Simulation summary

clean Cu(110), band of the symmetric C-H stretch of CH3 bonded to Si (3 modes per cell) at the reacting site after the step SiMe3(NMe2) → SiMe3* + NMe2*, 1.1 nm² cell by GGA-PBEsol (remark: not checked against measurements; the product may have lower forms) → integrated IR absorption intensity per cell, polarised along the surface normal 9.1 km/mol